Computed values

formula & space group & method & remark & alloy formation enthalpy from the Fm$\bar{3}$m parent compounds ScSe and PbSe [meV/atom] \\
\hline
ScPb$_{3}$Se$_{4}$ & Pm$\bar{3}$m & revPBE & doubtful: it includes the strain energy of another functional's geometry & 142.5 \\